Formula, Space group, Case, Theory, Result
Pb6CdZnSe8, P2/m, -, GFN1-xTB (tight binding), bulk elastic modulus 72 GPa
PtPdSi2, P2_1/m, -3% biaxial strain in the (010) plane, optB88-vdW, mean density of states in a window of roughly ±0.2 eV centred on EF 0.222 states/eV per atom; strain energy 17.48 meV/atom; mean in-plane normal stress in the tension-positive convention -6.440 GPa
HfVS4, P-4m2, -, DFT-PBEsol, mean density of states in a window of roughly ±0.2 eV centred on EF 0.532 states/eV per atom; spin polarization ratio near the Fermi energy 87.16 %; largest local magnetic moment (spin contribution) 1.243 μB
MnFePb4, I422, -, MACE-MPA-0 (machine-learned potential), atomic volume 24 Å3/atom
La2SSe2, P-6m2, +1.2% biaxial strain in the (10-10) plane, GW (G₀W₀@PBE), calculated Eg 2.0 eV
Si2CGe, P-4m2, -, DFT-PBE, atomic volume 15 Å3/atom
HfTa3C4, C2/m, -, PET-OMat-S (machine-learned potential), bulk elastic modulus 291 GPa
Fe2HgF6, P4_2/mnm, -, PBE+U, cell length a 4.972 Å; lattice parameter c 10.38 Å
Bi2Te3, -, two-dimensional (2D) nanosheet, DFT-PBE, CBM depth below vacuum 4.2 eV
Li3Pb, Fm-3m, on the lattice of Li3Ge, revPBE+D3(BJ), wavenumber of the lowest-lying optical phonon at the Brillouin zone centre (negative if imaginary) 315.0 cm-1
AlIn3P4, P-43m, -, PET-OMat-S (machine-learned potential), atomic volume 25 Å3/atom
W6PdZn, P4/mmm, "-2.4% uniaxial strain along [110], other dimensions held", DFT-PBE, ⟨dNN⟩ 2.763 Å; minimum first-shell coordination distance d_min of Zn 2.758 Å; longest Zn–X distance (X = first-shell neighbor) 2.848 Å
WTi2ReS8, P-6m2, +1.6% biaxial strain in the (0001) plane, DFT (LDA), largest local magnetic moment (spin contribution) 0.000 μB
tetragonal La4Ni3O10, -, -0.8% biaxial strain in the (001) plane, DFT-PBEsol, mean density of states in a window of roughly ±0.4 eV centred on EF 0.232 states/eV per atom; strain energy 1.476 meV/atom; mean in-plane normal stress in the tension-positive convention -2.681 GPa
SrC2N2Se2, C2/c, -, DFT-PBEsol, minimum first-shell coordination distance d_min of C 1.188 Å; longest C–X distance (X = first-shell neighbor) 1.188 Å
CsCdAs3O6, R3, -, DFT-PBEsol, elastic constant C33 75.81 GPa; elastic constant C44 12.43 GPa; VRH Poisson's ratio 0.303; longitudinal sound speed in the polycrystalline material 3.088 km/s; S-wave velocity of the polycrystalline material 1.642 km/s; Debye temperature (elastic) 201.6 K